InAl2Ga2Sb5 (Imm2) / HSE (remark: doubtful: it includes the strain energy of another functional's geometry) / energy of mixing from InAl4Sb5 and InGa4Sb5 in the Imm2 structure: 2.571 meV/atom